DFT results

rhombohedral lanthanum aluminum oxide, pair made of a nitrogen dopant on an oxygen site and a missing oxygen atom; DFT-HSE06; ε(2+/3+) − Ev 1.24 eV; Ec − ε(2+/3+) 4.23 eV; ε(+/2+) − Ev 1.75 eV; Ec − ε(+/2+) 3.71 eV; ε(0/+) − Ev 3.74 eV; donor ionization energy (0/+) 1.72 eV
1T-hafnium diselenide in P-3m1, hafnium self-interstitial; DFT-HSE06 (remark: further charges may be stable); ε(+/2+) − Ev 1.13 eV; Ec − ε(+/2+) 0.05 eV; ε(0/+) − Ev 1.17 eV; donor ionization energy (0/+) 0.01 eV
3R-molybdenum sulfide selenide, hydrogen interstitial; DFT-HSE06; ε(0/+) − Ev 1.03 eV; donor ionization energy (0/+) 0.34 eV; acceptor ionization energy (−/0) 1.18 eV; Ec − ε(−/0) 0.19 eV
Ga2SbAs in I-42d, Sb on Ga's site; DD-RSH-CAM; ε(+/2+) − Ev 0.53 eV; Ec − ε(+/2+) 0.68 eV; ε(0/+) − Ev 0.77 eV; donor ionization energy (0/+) 0.43 eV
3R-MoS2 in R3m, S on Mo's site; DFT-HSE06 (remark: further charges may be stable); acceptor ionization energy (−/0) 0.67 eV; Ec − ε(−/0) 0.61 eV
GeSi2As3 in C2/m, tin dopant on an arsenic site, Wyck. 4i, x/a = 0.34, y/b = 0, z/c = 0.95; DFT-HSE06; acceptor ionization energy (−/0) 0.06 eV; Ec − ε(−/0) 1.19 eV
α-GeTe in R3m, Te on Ge's site; DD-RSH-CAM (remark: further charges may be stable); ε(0/2+) − Ev 0.14 eV; Ec − ε(0/2+) 0.43 eV
ZnWN2 in P63/mmc, N on W's site; DFT-HSE06; acceptor ionization energy (−/0) 0.05 eV; Ec − ε(−/0) 0.91 eV; ε(2−/−) − Ev 0.06 eV; Ec − ε(2−/−) 0.90 eV; ε(3−/2−) − Ev 0.46 eV; Ec − ε(3−/2−) 0.50 eV